Within r2SCAN+rVV10, ordered InAs₀.₂₅P₀.₇₅ [I-42m] is found to have a ΔE_f of -0.35 eV/atom.
Experiment gives SnSe (Cmcm) a formation enthalpy of -94.5 kJ/mol (β, 298 K). β-tin selenide was studied in optB86b-vdW, where its ΔE_f equals -0.46 eV/atom.
Within r2SCAN, Li₃PtAg₅Sn₃ [P3m1] is found to have a ΔE_f of -0.27 eV/atom.
Within r2SCAN, Hf₃TaIn₂B₆ [P3m1] is found to have a ΔE_f of -0.74 eV/atom.
Within r2SCAN, Sc₂HfWReOs₃ [R3m] is found to have a ΔE_f of -0.42 eV/atom.
Within r2SCANh, ZnBeS2 [R3m] is found to have a ΔE_f of -1.08 eV/atom.
CsAgZrSeS₂ [P2₁/m] was studied in r2SCAN, where its ΔE_f equals -1.38 eV/atom.
YBe₃N₃ [Pm-3n] was studied in r2SCAN, where its ΔE_f equals -1.13 eV/atom.